r²SCAN+rVV10 shifted to the HSE06 gap run on C10H10N2O7S2Zn2 (C2/c, no. 15) finished: long-wavelength index of refraction = 1.75, electronic dielectric constant = 3.06, real refractive index (589 nm) = 1.80, long-wavelength birefringence = 0.204, refractive-index anisotropy at 589 nm = 0.238, reciprocal dispersive power = 22
r²SCAN+rVV10 shifted to the HSE06 gap run on CsCaAsS4 (P21/m, no. 11) finished: 589 nm refractive index for polarization 38° off the c-axis = 2.14, refractive index at 589 nm for light polarized along b = 2.19, index of refraction at 19° to the a-axis for a wavelength of 589 nm = 2.22
r²SCAN+rVV10 run on K2CuCl3 (Pnma, no. 62) finished: conduction-band effective mass = 0.44 m0
r2SCAN run on Ba2YPt4Sn3 (P-4m2, no. 115), 119Sn Mössbauer spectroscopy finished: site-averaged isomer shift δIS (CaSnO3 or SnO2 reference) = 1.71 mm/s